Task: estimate the DFT (r2SCAN) result for Fe at the Rh position (next to 2 Cu, 6 Mg and 6 Rh) in Mg₅Rh₆Cu [C2/m, #12] (substituted fraction x = 1/12).
Answer: substitution energy 0.6 eV

Task: estimate the DFT (r2SCAN) result for P at the Te position (site 1 of 4) in MgBeCd₂Te₄ [P1, #1] (substituted fraction x = 1/16).
Answer: substitution energy 1.7 eV

Task: estimate the BEEF-vdW result for Zr substituting for Ti in TiTaWAl [F-43m] (1 in 8).
Answer: substitution energy 0.4 eV

Task: estimate the DFT (r2SCAN) result for Br at the O position (4-fold site) in GdFeO3-type LaTiO₃ (substituted fraction x = 1/24).
Answer: substitution energy 6.9 eV